DFT results

| Crystal | Space group | Case | Theory | Result | experimental value |
|---|---|---|---|---|---|
| CoFe | R-3m | - | PBEsol | net magnetic moment 2.01 μB/atom | CoFe (CuZn type, Pm-3m): saturation moment per atom 2.35 μB (0 K, ordered state) |
| TaMoN2 | P-6m2 | at 6 GPa | PBE | lattice constant a 2.896 Å; lattice constant c 11.33 Å; density 12.30 g/cm³; mean distance to the nearest neighbour 2.185 Å; shortest distance from Ta to its first shell of neighbours 2.198 Å; longest distance from Ta to its first shell of neighbours 2.221 Å | - |
| cubic perovskite BaRuO3 | Pm-3m | - | r²SCAN | density of states within about 0.2 eV of the Fermi level 0.252 states/eV per atom; spin polarisation near the Fermi level -50.77 %; largest spin moment on one atom 1.651 μB | - |
| SnGeSe2 | R-3m | +2.4% biaxial strain in the (0001) plane, other dimensions held | PBE | energy relative to the unstrained cell 10.00 meV/atom; mean in-plane stress, positive in tension 2.582 GPa | - |
| rutile TiO2 | P42/mnm | -0.75% biaxial strain in the (100) plane | GFN1-xTB (tight binding) | energy relative to the unstrained cell 0.833 meV/atom; mean in-plane stress, positive in tension -1.899 GPa | - |
| AgCrTe2 | R3m | +1% biaxial strain in the (0001) plane | PBE | strain normal to the (0001) plane -0.940 % | - |
| KErH2 | P-3m1 | - | r²SCAN | net magnetic moment 0.76 μB/atom | - |
| LaPt2Si2 | P4/nmm | - | WC | volume 18.2 Å³/atom | - |
| AgCdN | P63/mmc | - | r²SCAN | volume 15.8 Å³/atom | - |
| YSc4GaN6 | Cm | +1% biaxial strain in the (100) plane, other dimensions held | PBEsol | mean electron effective mass 0.24 m_e | - |
| In3AlGa2Se6 | - | sheet, +4.8% biaxial strain in its plane | HSE06@PBE | calculated smallest direct gap 1.753 eV | - |
| MgAs2O5 | Cmcm | - | PBEsol | volume 11.8 Å³/atom | - |
| NbCo2 | P6422 | at 4.5 GPa | PBE | net magnetic moment 0.13 μB/atom | - |
| Mg6Zn2BN | P4/mmm | - | MACE-MPA-0 (machine-learned potential) | volume 16.7 Å³/atom | - |
| InGaN2 | P3m1 | +4.5% shear strain between [11-20] and [1-100] | GFN1-xTB (tight binding) | energy relative to the unstrained cell 3.564 meV/atom; shear stress 1.740 GPa | - |
| GaScBN3 | Amm2 | on the lattice of GaAlBN3 | HSE06 | calculated smallest direct gap 2.308 eV | - |
| gamma-TiAl | P4/mmm | - | PET-OMat-S (machine-learned potential) | lowest optical phonon at the zone centre (negative if imaginary) 266.4 cm⁻¹ | - |
| CoNi2Si6 | I4/mmm | +2% uniaxial strain along [100], other dimensions held | PBE | density of states within about 0.2 eV of the Fermi level 0.179 states/eV per atom; energy relative to the unstrained cell 3.993 meV/atom; uniaxial stress, positive in tension 4.848 GPa | - |
| LaScFe4 | F-43m | - | PET-OMat-S (machine-learned potential) | volume 16.0 Å³/atom | - |
| Nb2WGe6 | C222 | - | PET-MAD-S 1.6 (machine-learned potential) | formation energy -0.17 eV/atom | - |
| WAl4 | Cm | +1% biaxial strain in the (010) plane | PBE | lattice constant a 5.331 Å; lattice constant b 17.73 Å; lattice constant c 5.295 Å; density 5.898 g/cm³; mean distance to the nearest neighbour 2.636 Å; shortest distance from W to its first shell of neighbours 2.569 Å | unstrained WAl4 (Cm): density 6.04 g/cm³ (X-ray) |
| Bi2Sb4Te9 | P-3m1 | -4.5% biaxial strain in the (0001) plane | r2SCAN+D3(BJ) | energy relative to the unstrained cell 34.38 meV/atom; mean in-plane stress, positive in tension -3.833 GPa | - |
| zinc-blende ZnSe | F-43m | +3% biaxial strain in the (111) plane | GW (G0W0@PBE) | calculated smallest direct gap 1.719 eV | unstrained ZnSe (zincblende, F-43m): band gap 2.82 eV (0 K) |
| TiMo2Si2C5 | R3m | +1.5% uniaxial strain along [1-100] | r²SCAN | density of states within about 0.2 eV of the Fermi level 0.406 states/eV per atom | - |